Computed values

Within LDA, the (001) surface of Nb5Ru6Pd [Immm] (12.7 Å film) is found to have a workfunction of 4.53 eV.
Within HSEsol, a (10-10)-oriented hexagonal NiWP<sub>2</sub> surface [P6<sub>3</sub>/mmc, no. 194] (film 11.5 angstroms in thickness) is found to have a workfunction of 5.11 eV.
a (1 0 0)-oriented tetragonal Sr<sub>4</sub>Sb<sub>2</sub>N surface [I4/mmm, no. 139] (film 7.5 angstroms in thickness) was studied in r²SCAN, where its workfunction equals 3.21 eV.
Within PBEsol, a (0 1 0)-oriented orthorhombic VPd<sub>6</sub>Cu<sub>5</sub> surface [Cmmm, no. 65] (film 17.5 angstroms in thickness) is found to have a workfunction of 4.80 eV.